Formula & Symmetry & Functional & Result \\
\hline
Lu2Sn2O7 & Fd-3m & r²SCAN & calculated density 8.50 g/cm³; E_hull (compound itself excluded from the hull) -18 meV per atom; atomization energy per atom 5.98 eV/atom \\
KNa3Ba4B24Se4 & No. 5 & r²SCAN & calculated density 3.81 g/cm³; E_hull (compound itself excluded from the hull) 33 meV per atom; atomization energy per atom 5.39 eV/atom \\
strontium gallium telluride (SrGa2Te4) & No. 97 & r2SCAN+rVV10 & calculated density 5.38 g/cm³; E_hull (compound itself excluded from the hull) 11 meV per atom; atomization energy per atom 3.44 eV/atom \\
Al8Cr3Te16 & P-3m1 & r2SCAN+rVV10 & calculated density 4.89 g/cm³; E_hull (compound itself excluded from the hull) 31 meV per atom; atomization energy per atom 3.49 eV/atom; N(E_F) 0.17 per eV per atom \\